Q: What does HSE06 + a hydrogenic model with r²SCAN's band mass give for Sr on Bi's site in BiSbTe3 (space group P2/m) (an ordered alloy) (remark: an unsure finite-size correction; spin-orbit coupling matters here, and is left out; this method missed its lab check)?
A: The trap level Et − Ev (−/0) is 0.00 eV and the trap depth Ec − Et (−/0) is 0.63 eV.